Compound  Symmetry  System  Theory  Result
Li8SnGeO8  Amm2  +4.5% shear strain between [010] and [001]  PET-MAD-S 1.6 (machine-learned potential)  strain energy 2.555 meV atom⁻¹; stress in shear 1.854 GPa
BaAlAsPO8  P3m1  +1.8% shear strain between [1-100] and [0001]  PET-OMAD-S (machine-learned potential)  strain energy 0.381 meV atom⁻¹; stress in shear 0.459 GPa
molybdenum monophosphide  P$\bar{6}$m2  (11$\bar{2}$0) biaxial strain, ε = +1%  PET-MAD-S 1.6 (machine-learned potential)  strain energy 4.059 meV atom⁻¹; average of the two in-plane principal stresses (tension taken as positive) 4.381 GPa
intermetallic Mg$_6$SnAl  P4/mmm  (100) biaxial strain, ε = +1%  SevenNet-0 (machine-learned potential)  strain energy 0.695 meV atom⁻¹; average of the two in-plane principal stresses (tension taken as positive) 0.500 GPa